{"formula": "Hg3SSeTe", "sg": "P3m1", "xc": "PBE", "lattice parameter a [Å]": 4.462, "lattice constant c [Å]": 10.95, "volumetric mass density [g/cm3]": 7.388, "average nearest-neighbour interatomic distance [Å]": 2.683, "distance from tellurium to the closest atom in its first coordination shell [Å]": 2.824, "largest Te–ligand distance in the first coordination shell [Å]": 2.860}
{"formula": "Nb2S5", "sg": "C2/m", "xc": "MACE-MPA-0 (machine-learned potential)", "ΔHf [eV/atom]": -0.59}
{"formula": "AgCd2AlS4 (silver cadmium aluminum sulfide)", "sg": "Pmn2_1", "xc": "PBEsol", "average volume per atom [Å3/atom]": 22.7}
{"formula": "SnS2 (tin sulfide)", "sg": "Fd-3m", "xc": "PBE", "Voigt–Reuss–Hill shear modulus [GPa]": 24.58, "polycrystalline Young's modulus (Hill) [GPa]": 60.30, "C11 [GPa]": 59.04, "C12 [GPa]": 25.69, "C44 [GPa]": 31.87}